Simulation summary

AcLaO2Te in Cmcm
functional: Meep, on r2SCAN+rVV10 with the gap of HSE06
flat-lens zone efficiency at λ = 532 nm: 67 %

BiTlS4 in P4/mcc, no spin
functional: r2SCAN+rVV10
enthalpy of formation: -0.27 eV/atom

SnBe2As5 in P2/m, temperature: 300
functional: Boltzmann equation in PET-MAD, on a structure that the potential relaxed and DFT didn't
average κL at room temperature (MLIP, BTE): 15.57 W m⁻¹ K⁻¹
κph at room temperature along the most thermally conductive direction, from the BTE using a machine learning potential (MLP): 29.94 W m⁻¹ K⁻¹
Boltzmann-transport lattice thermal conductivity κl along the poorest-conducting direction at room temperature from a machine-learned force field: 6.05 W m⁻¹ K⁻¹
lattice thermal conductivity anisotropy ratio κ_max/κ_min at room temperature (BTE, machine-learned potential): 4.95
directionally averaged lattice thermal conductivity κL of the isotopically pure crystal at room temperature from the phonon BTE with an ML potential: 15.90 W m⁻¹ K⁻¹
mean relative phonon linewidth at room temperature (BTE, machine-learning potential): 0.50 %

Tl2Si2O5 in Pbcn
functional: r2SCAN meta-GGA
calculated density: 5.97 g/cm3
energy relative to competing phases: 29 meV/atom
cohesive energy (E_coh): 5.36 eV/atom

ZnLa2BaTe4S in I4/mcm
functional: HSE06 hybrid DFT
theoretical smallest direct gap: 1.38 eV

Lu2Hg9Ge4F24 in P-1
functional: r2SCAN+D4
net magnetization: 0.00 μB per atom

NbZrB2S in P3m1, spin-orbit: if heavy
functional: r2SCAN meta-GGA
lowest principal value of ρe-ph at room temperature from r2SCAN with any correction for spin-orbit interaction: 17.69 μΩ-cm
resistivity along the most resistive direction divided by that along the least resistive (r²SCAN, any spin-orbit correction included): 1.33
Ziman resistivity ρe-ph at T = 77 K: 1.72 μΩ-cm
relative increase in electron-phonon resistivity with temperature at room temperature in r²SCAN (spin-orbit correction included, if any): 0.429 % per K
electron transport relaxation time τtr at room temperature (Drude model, r2SCAN, incl. any SOC correction): 8.8 fs
Drude plasma energy at the r2SCAN level, with any correction for the spin-orbit interaction: 5.37 eV

arsenic(III) sulfide in C2/c
functional: DD-r2SCANH with spin-orbit coupling
theoretical band gap Eg: 2.69 eV
lab value: As2S3 (amorphous): optical gap 2.32 eV (Tauc plot)